Simulation summary

formula, system, functional, result
"H2O/MoSi2(10-11) (hexagonal phase, Si termination)", -, rev-vdW-DF2, "adsorption zero-point energy difference, adsorbed minus free state 0.08 eV; net QTAIM charge on the adsorbate -0.06 e; work function change upon adsorption at one adsorbate per 1.07 nm² -0.36 eV; highest unscaled harmonic adsorbate frequency ω_max 3472 1/cm"
H2 adspecies on the Si termination of CoSi2(111), -, rev-vdW-DF2, "adsorption zero-point energy difference, adsorbed minus free state 0.03 eV; net QTAIM charge on the adsorbate -0.01 e; work function change upon adsorption at one adsorbate per 1.12 nm² -0.01 eV; highest unscaled harmonic adsorbate frequency ω_max 4272 1/cm"
BHF2(ads) on Mo(110), -, rev-vdW-DF2, "adsorption zero-point energy difference, adsorbed minus free state -0.01 eV; net QTAIM charge on the adsorbate -0.73 e; work function change upon adsorption at one adsorbate per 1.12 nm² 0.06 eV; highest unscaled harmonic adsorbate frequency ω_max 1675 1/cm"
CH3CHNH(ads) on Rh(111), -, rev-vdW-DF2, "adsorption zero-point energy difference, adsorbed minus free state 0.03 eV; net QTAIM charge on the adsorbate -0.26 e; work function change upon adsorption at one adsorbate per 1.01 nm² -0.70 eV; highest unscaled harmonic adsorbate frequency ω_max 3300 1/cm"
POF3(ads) on Ir(111), -, rev-vdW-DF2, "adsorption zero-point energy difference, adsorbed minus free state -0.01 eV; net QTAIM charge on the adsorbate -0.59 e; work function change upon adsorption at one adsorbate per 1.03 nm² 0.46 eV; highest unscaled harmonic adsorbate frequency ω_max 852 1/cm"
Hdmpd adsorbed on Ru(0001), "Hdmpd: 2,4-dimethyl-1,3-pentadiene", rev-vdW-DF2, "adsorption zero-point energy difference, adsorbed minus free state -0.08 eV; net QTAIM charge on the adsorbate -0.46 e; work function change upon adsorption at one adsorbate per 1.02 nm² -1.16 eV; highest unscaled harmonic adsorbate frequency ω_max 3038 1/cm"